Crystal	Case	Functional	Remark	Stable charge state q for EF anywhere in the Si₀.₇₅Ge₀.₂₅ band gap [e]
interstitial Ge near the interface of HfO2/SiO2 on Si0.75Ge0.25(001) strained to Si	2.3 Å into the amorphous SiO2 from interface 4, the lower (001) face of Si0.75Ge0.25 against SiO2, bonded to 3 O at charge +2, bonded to 1 H + 1 O + 1 Si at charge 0	TASK	one site in one model; shallow levels aren't counted; the defect moves or rebonds away from this site	0.00
near-interface V_O, SiO₂ on Si-strained Si₀.₇₅Ge₀.₂₅(001)	5.6 Å into the amorphous SiO2 from interface 1, at a site bonded to 2 Si	HSE06	one site in one model; shallow levels aren't counted	0.00